Simulation summary

Crystal; System; Theory; Remark; Result; experiment
Hf3Al3C5 (0001) contact on MnF2 (101); -; r2SCAN+rVV10 with HSE06 band edges; this method failed a lab check: a barrier's change between two metals on one substrate; "n-type barrier height 1.76 eV; p-type barrier height 3.06 eV"; -
SrO2 (001)/InNbO4 (010) junction; -; r2SCAN+rVV10 with HSE06 band edges; -; "valence band discontinuity ΔEv (positive if higher in SrO2) 1.05 eV; conduction band discontinuity ΔEc (positive if higher in SrO2) 0.89 eV"; -
NbB (010) grown on BaF2 (110); -; r2SCAN+rVV10; -; "smallest cross-interface atomic separation 2.11 Å; interface dipole potential step ΔV 3.05 eV"; -
P-4m2 AlInP2(112) [zincblende (110)] on Fd-3m Ge(110), fit 2; -; DFT-HSE06; not checked against measurements; "valence band discontinuity ΔEv (positive if higher in AlInP2) -1.18 eV; conduction band discontinuity ΔEc (positive if higher in AlInP2) 0.29 eV"; -
β-Ga2O3/β-AlGaO3 heterostructure, coherently strained to (010)-oriented β-Al0.5Ga1.5O3; -; a dielectric-dependent hybrid + spin-orbit coupling; -; "conduction band discontinuity ΔEc (positive if higher in β-AlGaO3) 1.102 eV; calculated energy gap of β-Ga2O3 5.159 eV; calculated energy gap of β-AlGaO3 6.261 eV"; -
Pt3Zn/SiO2 stack; -; DFT-r2SCAN; a learned potential made the glass; "EWF 4.696 eV; metal work function after separation from the dielectric 4.996 eV; work of separation with slabs frozen at the interface geometry 0.401 J/m^2"; -
InSb/In0.875Al0.125As0.25Sb0.75 heterostructure, coherently strained to (001)-oriented InSb; -; HSE06 + spin-orbit coupling; a layer has next to no gap; "conduction band discontinuity ΔEc (positive if higher in In0.875Al0.125As0.25Sb0.75) -0.150 eV; valence band discontinuity ΔEv (positive if higher in InSb) 0.035 eV; calculated energy gap of InSb 0.077 eV; calculated energy gap of In0.875Al0.125As0.25Sb0.75 -0.038 eV"; -
Gd5Si3/ZnO (000-1) Schottky contact; -; DFT-r2SCAN; -; interfacial energy -3.88 J/m^2; -
Mo3Al2C (100) grown on MgGeAs2 (110); -; r2SCAN+rVV10; this method failed a lab check: work of separation; work of separation W_sep 2.18 J/m^2; -
PbTe (100) grown on cubic C (100); -; r2SCAN+rVV10; -; smallest cross-interface atomic separation 2.17 Å; -
WTe2 (001) contact on AlGaN2 (010) [wurtzite (10-10)]; -; r2SCAN+rVV10 with HSE06 band edges; this method failed a lab check: a barrier's change between two metals on one substrate; "n-type barrier height 2.31 eV; p-type barrier height 2.08 eV"; -
Fm-3m TaN(100) on P-4m2 Ga2AsP(100) [zincblende (110)]; -; r2SCAN+rVV10 with HSE06 band edges; this method failed a lab check: a barrier's change between two metals on one substrate; "n-type barrier height 1.38 eV; p-type barrier height 0.38 eV"; -
substitutional S on the Ge/Si site at the C49-TiSi2(010)/Si0.5Ge0.5(001) interface; 1.62×10¹⁴/cm²; DFT-HSE06; "a nearly equal site gives another shift; a lone dopant may differ; an idealized interface; the same calculation in r2SCAN failed its lab check"; "electron barrier height 0.51 eV; hole barrier height 0.42 eV"; -
ZrW2 (111) grown on InSe (0001) (P-6m2); -; r2SCAN+rVV10; this method failed a lab check: work of separation; work of separation W_sep 2.08 J/m^2; -
Al0.5Si0.5O1.5N0.17 on 4H-SiC; -; r2SCAN with hybrid band edges; "a learned potential made the glass; this method failed a lab check: barrier for electrons"; electron barrier height 1.716 eV; -
Im-3m Ta(111) on P-3m1 Ge2As2Te5(0001); -; r2SCAN+rVV10; -; "smallest cross-interface atomic separation 2.69 Å; interface dipole potential step ΔV -0.73 eV"; -
SrTiO3 (110)/ZnGeAs2 (110) junction; -; r2SCAN+rVV10 with HSE06 band edges; -; "valence band discontinuity ΔEv (positive if higher in SrTiO3) -3.32 eV; conduction band discontinuity ΔEc (positive if higher in SrTiO3) -1.00 eV"; -
PtTe2/GaN (000-1) Schottky contact; -; DFT-r2SCAN; -; interfacial energy 1.59 J/m^2; -
BaLu/Al2O3 stack; -; r2SCAN with HSE06 band edges; "a learned potential made the glass; doubtful"; p-type barrier height 5.155 eV; -
TiRu on 6H-SiC(000-1); -; DFT-r2SCAN; -; interfacial energy 2.31 J/m^2; -
Pnma PtGe(001) on P4/nmm SrTiN2(001); -; r2SCAN+rVV10; -; "smallest cross-interface atomic separation 1.92 Å; interface dipole potential step ΔV 3.22 eV"; -
Al0.5625Ga0.4375P/Al0.1875Ga0.8125As0.1875P0.8125 heterostructure, coherently strained to (001)-oriented GaP; -; HSE06 + spin-orbit coupling; -; "conduction band discontinuity ΔEc (positive if higher in Al0.1875Ga0.8125As0.1875P0.8125) 0.233 eV; valence band discontinuity ΔEv (positive if higher in Al0.5625Ga0.4375P) -0.383 eV; calculated energy gap of Al0.5625Ga0.4375P 2.211 eV; calculated energy gap of Al0.1875Ga0.8125As0.1875P0.8125 2.062 eV"; -
P-4m2 CdZnTe2(100) [zincblende (110)] on F-43m CdTe(110); -; r2SCAN+rVV10; -; "ideal work of separation 0.78 J/m^2; min. cross-interface atomic distance 2.65 Å; interfacial dipole shift 0.09 eV"; -
HfSi/InP (001) Schottky contact; -; r2SCAN with HSE06 band edges; "this method failed a lab check: a barrier's change between two contacts on one III–V crystal; this method failed a lab check: a barrier's change between two nitrides or other such compounds on Si or Ge"; "n-type barrier height 0.14 eV; p-type barrier height 1.20 eV"; -
Mo (110) contact on CsBr (110); -; r2SCAN+rVV10 with HSE06 band edges; this method failed a lab check: a barrier's change between two metals on one substrate; "n-type barrier height 1.83 eV; p-type barrier height 3.73 eV"; -
cubic CdSe (110) grown on InAs (110); -; r2SCAN+rVV10; -; "ideal work of separation 1.14 J/m^2; min. cross-interface atomic distance 2.60 Å; interfacial dipole shift 0.23 eV"; -
Mo(110) on Si-ended V3Si(111) (A15 structure); -; r2SCAN+rVV10; -; "work of separation W_sep 4.41 J/m^2; adhesion work (no more than twice the surface energy of the metal) 4.41 J/m^2; contact angle 72 degrees; interface distance d_int 1.76 Å"; -
AgMg (110)/Ni2Si (100) interface; -; r2SCAN+rVV10; -; "work of separation W_sep 2.50 J/m^2; adhesion work (no more than twice the surface energy of the metal) 2.18 J/m^2; contact angle 0 degrees; interface distance d_int 1.77 Å"; -
ZnTe (110)/GaSb (110) junction; -; r2SCAN+rVV10 with HSE06 band edges; -; valence band discontinuity ΔEv (positive if higher in ZnTe) -0.77 eV; the interface of GaSb with ZnTe: valence band offset = 0.34 eV (GaSb's edge is the higher, (110) face, crystalline ZnTe on GaSb(110), photoemission)
Cu3Sn (001) grown on PbBrF (001); -; r2SCAN+rVV10; -; "smallest cross-interface atomic separation 3.60 Å; interface dipole potential step ΔV -0.40 eV"; -
RbLaO2 (0001) grown on rhombohedral MoS2 (0001); -; r2SCAN+rVV10; -; "work of separation W_sep 0.32 J/m^2; smallest cross-interface atomic separation 3.33 Å; interface dipole potential step ΔV -2.89 eV"; -
YNi3/4H-SiC (0001) Schottky contact; -; r2SCAN with HSE06 band edges; this method failed its lab check; "n-type barrier height 1.44 eV; p-type barrier height 1.69 eV"; -